[r²SCAN+rVV10] α-cristobalite SiO2(101) terminated by 4.9 non-geminal single silanol groups per nm², reaction O-VCl3* + H2O → O-VCl2(OH)* + HCl (co-reactant's ligand exchange; following O-H* + VCl4 → O-VCl3* + HCl; the grafted V is bonded to one O and one OH of the surface), 1.63 nm² cell: d(V–O) at the TS (bond formed) = 1.80 angstrom, d(H–O) at the TS (bond formed) = 0.99 angstrom, d(H–Cl) at the TS (bond formed) = 1.37 angstrom, TS bond length of the shorter of the two O–H bonds that are cleaved = 1.51 angstrom, TS bond length of the longer of the two O–H bonds that are cleaved = 1.63 angstrom, d(V–Cl) at the TS (bond cleaved) = 3.23 angstrom
[harmonic transition-state theory on rev-vdW-DF2] reaction Ru(chd)(CO)3* + O* → Ru(cyclo[CH2CHCHCHCHCH])(CO)3* + OH* on Ru(10-11), chd: 1,3-cyclohexadiene (remark: this method missed its lab check on barriers; an adsorbate's ring lies on the surface, and has nearly left its metal; a lower path, on which other bonds change too, may exist): log10 of the backward rate constant in site⁻¹ s⁻¹ at 300 °C and unit coverages = -2.3